crystal, space group, system, functional, remark, separation between the vacancy site and its nearest Ga neighbour [angstrom], d(vac–In) for the 3 In atoms closest to the vacancy [angstrom], d(vac–O) for the 3 O atoms closest to the vacancy [angstrom]
rhombohedral ZnInGaO4, "R3m, No. 160", "V_O, ordered model, (1 Ga + 3 In)-coordinated O site, charge +2", r2SCAN meta-GGA, a lower structure may have been missed; this charge state may not be the stable one, 2.33, 2.40, 2.51